DFT results

TiCo₆Si₃Ge₃ (P3m1, No. 156)
functional: rSCAN
remark: doubtful: it includes the strain energy of another functional's geometry
energy of mixing from TiCo6Ge6 and TiCo6Si6 in the P6/mmm structure: 11.68 meV/atom